Computed values

1. the reaction Ru(PhEt)(chd)* → Ru(chd)* + PhEt* on Ru(0001) precovered with 7.5 NH per nm², 1.59 nm² cell, PhEt: ethylbenzene, chd: 1,3-cyclohexadiene: optB88-vdW//rev-vdW-DF2 (remark: the same calculation in rev-vdW-DF2 missed its lab check on clean surfaces' barriers; DFT didn't follow the whole path) activation barrier relative to the adsorbed reactant 1.39 eV, ETS relative to the gas-phase reactant 0.18 eV
2. cod adlayer on Ir(111), 1.03 nm² cell, cod: 1,5-cyclooctadiene: rev-vdW-DF2 (remark: not checked against measurements; at best metastable in rev-vdW-DF2; a forced packing, past saturation) average chemisorption or physisorption energy per adsorbate at 4.8 per nm², negative if bound 0.74 eV